Computed values

| Formula | Space group | Case | Method | Remark | Result | experimental value |
|---|---|---|---|---|---|---|
| Zr2Ge3 | #59 | (111) slab | DFT-r2SCAN | - | work function Φ 4.12 eV | - |
| Zr6AgAu2 | #69 | (001) slab | DFT-r2SCAN | - | work function Φ 4.31 eV | - |
| HfFeSn | #216 | - | DFT-r2SCAN | - | formation enthalpy -0.14 eV/atom | - |
| YPt4Cu6Au2 | #71 | - | DFT-r2SCAN | - | theoretical bandgap energy 0.00 eV | - |
| Zn2As2O7 | #15 | - | r2SCAN, quasi-harmonic to first order | - | average linear CTE at 300 K (r2SCAN) 5.7 ppm/K; linear thermal expansivity α averaged from 300 K to 1000 K using the r2SCAN meta-GGA 7.1 ppm/K; thermodynamic Gruneisen parameter γth at T = 300 K from the r2SCAN meta-GGA 0.56; r2SCAN thermal pressure coefficient at 300 K 1.40 MPa/K | - |
| NaSb(PO4)2 | #12 | - | DFT-HSE06 | - | theoretical bandgap energy 4.55 eV | - |
| CuZn2GaTe4 | I-42m | - | a fit to the RPA's screening (on r2SCAN's bands) | - | inverse screening length μ 1.18 Å⁻¹ | - |
| Bi2NiO6 | #149 | - | r2SCAN+U | - | B0 141 GPa | - |
| orthopyroxene-type MnGeO3 | - | - | r2SCAN+U | - | B0 103 GPa | - |
| Ag2MoO5 | #2 | - | r2SCAN+U | - | volumetric mass density 5.70 g/cc; energy above the convex hull of competing phases 43 meV atom⁻¹; density of states at the Fermi level 0.10 per eV per atom | - |
| Sc2ZrTa2C4 | #166 | - | DFT-r2SCAN | - | volume per atom 13.3 A^3/atom | - |
| FeAs3 | C2/c | - | DFT-r2SCAN | - | proportion of the equilibrium particle surface occupied by the dominant facet type 85 %; flatness of the equilibrium crystal shape 9.41 | - |
| CsAg2Te2 | #139 | slab: large | DFT-r2SCAN | −0.52 eV on another face | ΔE_HCOO* (r2SCAN) -0.78 eV | - |
| AlAsO3 | #148 | - | DFT-HSE06 | - | net magnetization 0.00 μB per atom | - |
| MoGaAl | #141 | (116) slab | DFT-r2SCAN | - | surface formation energy 2.02 J m-2 | - |
| CaPrGe3 | #63 | (170) slab | DFT-r2SCAN | - | surface formation energy 0.65 J m-2 | - |
| ThCr2Si2-type YIr2Si2 | - | (001) slab, slab: large | DFT-r2SCAN | - | ΔE_CO* (r2SCAN) -1.86 eV | - |
| LiAlGeSiN4 | #7 | - | G₀W₀@r2SCAN (with r2SCAN's spin-orbit coupling added) | - | theoretical G0W0+SOC direct band gap 5.90 eV; theoretical energy of the minimum direct gap above Eg in G₀W₀ with SO coupling 0.28 eV | - |
| MoHg6As7P7 | #146 | - | DFT-HSE06 | - | theoretical minimum direct band gap 0.53 eV | - |
| MnF2 | #164 | - | r2SCAN+rVV10 | - | theoretical minimum direct band gap 2.31 eV | MnF2 (rutile, P42/mnm): band gap 9.0 eV |
| PdBi2 | #205 | (100) slab, slab: large | DFT-r2SCAN | - | r2SCAN-calculated oxygen adsorption energy ΔE_O 1.31 eV; ΔE_CO* (r2SCAN) -0.32 eV; E_ads(O) − E_ads(CO) (r²SCAN) 1.62 eV | - |
| Ag4Zn2Br3Cl5 | #215 | - | DFT-r2SCAN | - | volume per atom 24.3 A^3/atom | - |
| FeTi6N4 | #63 | - | DFT-r2SCAN | - | formation enthalpy -1.50 eV/atom | - |
| Y5Ni2Bi | #140 | - | DFT-r2SCAN | - | B0 63 GPa | - |
| TeSeO4 | #26 | - | DFT-r2SCAN | - | formation enthalpy -0.87 eV/atom | - |
| Ca2CoAlCr2O8 | #14 | - | DFT-r2SCAN | - | theoretical bandgap energy 1.76 eV | - |
| Cu7ScAl6O14 | #148 | nitrogen atom occupying an oxygen lattice site | the study of a defect (r2SCAN, against HSE06's band edges, with one trapped carrier's self-interaction removed) | - | defect formation energy for a midgap Fermi level, minimized over the allowed atomic chemical potentials 3.31 eV | - |
| FeCoSi2 | P21 | (021) surface | DFT-r2SCAN | - | surface formation energy 2.23 J m-2 | - |
| NaAg3Th2O6 | #12 | - | DFT-r2SCAN | - | B0 72 GPa | - |
| BaAl2Ge2 | #62 | (201) slab | DFT-r2SCAN | - | surface formation energy 0.78 J m-2 | - |
| Be2Sn3Se3S3Cl4 | P2/m | - | DFT-r2SCAN | - | volumetric mass density 3.18 g/cc; energy above the convex hull of competing phases 26 meV atom⁻¹; cohesive energy 3.49 eV/atom | - |
| MgTi4N5 | #71 | - | DFT-r2SCAN | - | net magnetization 0.00 μB per atom | - |